- LiMg2IO6 in R3: r2SCAN, of the electrons alone, at long wavelengths index of refraction 1.758, optical birefringence 0.016
- CuAg2AsS4 in I-4: DFT (r2SCAN) mean atomic volume 21.0 A^3/atom
- Ga2TlAsSe6 in P1: r2SCAN+rVV10 wavenumber of the softest optical phonon 24 cm^-1, maximum zone-center phonon frequency with LO-TO splitting 299 cm^-1, frequency of Tl vibrating in phase with its periodic images 31 cm^-1
- YSeBr in Pmmn: r2SCAN+rVV10 mean atomic volume 30.6 A^3/atom
- alpha-sodium azide: hybrid DFT (HSE06) theoretical bandgap energy 5.35 eV
- Mg6GaPb2 intermetallic in P-62m: DFT (r2SCAN) enthalpy of formation -0.14 eV per atom
- spinel cadmium orthosilicate: hybrid DFT (HSE06) magnetic moment per atom 0.00 Bohr magnetons per atom
- Li2NiGa in F-43m: DFT (r2SCAN) smallest principal value of ħω_p 6.93 eV, solar absorptivity of a planar surface 26 %, −Re(ε)/Im(ε) at a wavelength of 633 nm 1.10, reflectivity at 633 nm 70 %, light transmittance τ_v of a layer of thickness 10 nm under daylight illumination 41 %, polarised reflectance contrast ΔR at 633 nm 0 points
- Sc5ZrReRu intermetallic in Cm: a learned potential, on a structure that the potential relaxed and DFT didn't volume of the MLFF-optimized structure without DFT optimization 20.79 A^3/atom, E_f (MLIP energy and geometry, not DFT-relaxed) -0.166 eV per atom, ML-potential decomposition energy (negative if stable, structure relaxed by the potential and not by DFT) 95 meV atom⁻¹
- calcium gold silicide (CaAu2Si2) in I4/mmm: r2SCAN, from the optical spectrum conduction-electron plasma energy 5.72 eV
- K3TbF6 in R3: r2SCAN, of the electrons alone, at long wavelengths index of refraction 1.384, optical birefringence 0.007
- copper scandium chloride (CuScCl4) in I41/a: hybrid DFT (HSE06) theoretical min. direct gap 2.78 eV